| compound | space group | method | result |
|---|---|---|---|
| MgSn2Te3 | Fddd | r2SCAN+rVV10 | average Bader volume of Mg 7.2 Å^3; average Bader volume of Sn 25.4 Å^3; average Bader volume of Te 40.8 Å^3 |
| Ni5Zn | C2/m, #12 | r2SCAN | plasma frequency 5.73 eV; rms electron group velocity at E_F 3.78 ×10⁵ m/s; ρλ 7.50 ×10⁻¹⁶ Ω m²; smallest intraband plasma frequency 5.14 eV; largest principal plasma frequency 6.40 eV; resistivity–mean free path product along the best axis 5.24 ×10⁻¹⁶ Ω m² |
| PdIn2 | Fddd | r2SCAN | perceptual lightness L* 84; CIE a* 0.00; b* coordinate in CIELAB colour space 2; CIELAB chroma C* 2 |
| Sr3Pt3Zn8 | Immm, #71 | r2SCAN | volume-normalised absorption cross-section of a small spherical particle in water over 400–700 nm 25 μm²/μm³; volume-normalised absorption cross-section of a small spherical particle in water over 700–1350 nm 5.7 μm²/μm³ |
| MgFe2Al10 | Cmcm, #63 | r2SCAN | principal component of the electric field gradient at the magnesium site -0.30 ×10²¹ V/m²; quadrupole asymmetry parameter for magnesium 0.86; magnitude of C_Q(Mg) 1.44 MHz; highest Mg NQR frequency 0.389 MHz; principal component of the electric field gradient at the iron site -1.10 ×10²¹ V/m²; quadrupole asymmetry parameter for iron 0.88 |
| Ti3NbIn2C2 | P3m1 | r2SCAN | per-atom electron population of the occupied Ti(3d) states 2.8; DOS-weighted average of E − E_F over occupied Ti 3d states -2.27 eV; per-atom electron population of the occupied Nb(4d) states 4.1; DOS-weighted average of E − E_F over occupied Nb 4d states -2.73 eV; per-atom electron population of the occupied In(5s) states 1.1; DOS-weighted average of E − E_F over occupied In 5s states -5.52 eV |
| La4MgTi3O12 | P-1, #2 | HSE06 | largest sphere-integrated Ti moment magnitude 0.65 Bohr magnetons |
| EuBi3O4Cl3 | I4mm | r2SCAN+rVV10 | plasma frequency 1.75 eV; rms electron group velocity at E_F 2.15 ×10⁵ m/s; ρλ 72.0 ×10⁻¹⁶ Ω m²; smallest intraband plasma frequency 0.46 eV; largest principal plasma frequency 2.11 eV; resistivity–mean free path product along the best axis 49.2 ×10⁻¹⁶ Ω m² |
| VCoRu2 | P4/mmm, #123 | r2SCAN | real part ε_1 of the complex permittivity for 633 nm light -11; ε_2 at 633 nm 55 |
| Pd9Sn2Te | P4/mmm, #123 | r2SCAN | energy width ΔE of the hyperbolic window 0.00 eV; mean imaginary dielectric constant ε₂ due to interband transitions at wavelengths of 800 to 2500 nm 40 |
| La8Zn2Ga | C2/m, #12 | r2SCAN | real part ε_1 of the complex permittivity for 633 nm light -11; ε_2 at 633 nm 25 |
| Sc2Au4Zn5 | Fmmm, #69 | r2SCAN | minimum Zn–Zn interatomic distance 2.52 Å; shortest Au–Zn bond length 2.58 Å; shortest Sc–Au bond length 2.94 Å |